Compound & Symmetry & System & Method & Result \\
\hline
SrMgGa4 & P6/mmm & - & PBEsol & density of states N(E) averaged over approximately E_F ± 0.2 eV 0.447 states/eV per atom; ħω_p (directional average) 6.693 eV; in-plane Drude plasma frequency 7.415 eV; Drude ħω_p (c-axis component) 4.942 eV; mean ρ_0 × λ over crystal directions 10.55 10⁻¹⁶ Ω m²; basal-plane ρλ 8.994 10⁻¹⁶ Ω m² \\
SrHfPd2 & P4/mmm & - & WC & density of states N(E) averaged over approximately E_F ± 0.2 eV 0.594 states/eV per atom; ⟨v_F⟩ 4.635 10⁵ m/s \\
NiAs-type TiAs & P63/mmc & at 4 GPa & r2SCAN & density of states N(E) averaged over approximately E_F ± 0.2 eV 0.732 states/eV per atom; ⟨v_F⟩ 3.251 10⁵ m/s; ħω_p (directional average) 3.575 eV; in-plane Drude plasma frequency 3.081 eV; Drude ħω_p (c-axis component) 4.398 eV; mean ρ_0 × λ over crystal directions 13.11 10⁻¹⁶ Ω m² \\
Fe2Pt3Ni & C2/m & - & r2SCAN & density of states N(E) averaged over approximately E_F ± 0.2 eV 0.563 states/eV per atom; spin polarization ratio near the Fermi energy -54.92 %; largest local spin magnetic moment μ_spin 3.436 Bohr magnetons \\
CaRu2GeAs & I4mm & +0.5% (100) biaxial strain & LDA & density of states N(E) averaged over approximately E_F ± 0.2 eV 0.548 states/eV per atom \\
W3Al2 & P4/mbm & - & HISS+SOC & density of states N(E) averaged over approximately E_F ± 0.2 eV 0.512 states/eV per atom \\
AuCoPd2As2 & P-4m2 & - & PBEsol & density of states N(E) averaged over approximately E_F ± 0.2 eV 0.654 states/eV per atom; spin polarization ratio near the Fermi energy 1.26 %; largest local spin magnetic moment μ_spin 1.158 Bohr magnetons \\
BaRhIrSn2 & I-4m2 & - & PBEsol & density of states N(E) averaged over approximately E_F ± 0.2 eV 0.414 states/eV per atom; G_H 40.11 GPa; E_Hill 102.7 GPa; elastic tensor component C11 136.8 GPa; elastic tensor component C12 61.83 GPa; elastic tensor component C13 55.97 GPa \\